Simulation summary

- As₂F₆Mg₃O₆Sb₂ (space group Fmm2), wavelength: 589: HSE06 index of refraction at λ = 589 nm (HSE06) 1.79, optical birefringence at a wavelength of 589 nm based on the HSE06 electronic structure 0.010